Compound, Space group, System, Functional, Remark, Result
VMo, "Pmmn, No. 59", "(010) surface plane, 13.0 Å thick", HISS, -, density of states within about 0.2 eV of the Fermi energy 0.690 states/eV per atom
Sc3Te2Se2, "C2/m, No. 12", "(110) surface plane, 11.1 Å thick", HSE06 hybrid DFT, doubtful: it includes the strain energy of another functional's geometry, specific surface energy 0.6 J/m2
Sr2PdCu3Sn4, "P-4m2, No. 115", "neutral V_Cu (4-fold site), 30 atoms/cell", HSE06 hybrid DFT, -, density of states within about 0.4 eV of the Fermi energy 0.382 states/eV per atom
NiNbP2, "P6_3/mmc, No. 194", "(11-20) surface plane, 8.4 Å thick", PET-OMat-S (machine-learned potential), -, specific surface energy 1.7 J/m2